{"formula": "substitutional silicon at the Hf site in the 180° polarization domain wall lying on (010) in Pca2_1 Hf0.5Zr0.5O2", "case": "polar layers in register with the tetragonal pattern kept, cation planes alternating along c, -1% biaxial strain normal to the polar axis, 0 charge state, defect at non-polar parent-cell coordinates (0, 0, 0), one defect per 53 Å² wall area, wall motion without O leaving its cation tetrahedron", "xc": "PBEsol on r2SCAN+rVV10 geometries", "remark": "not checked against measurements; the wall slides freely from some places; an upper bound", "highest overall climb for the wall to pass the defect (easier direction) [eV]": 0.891, "highest overall climb for the wall to pass the defect (harder direction) [eV]": 0.891}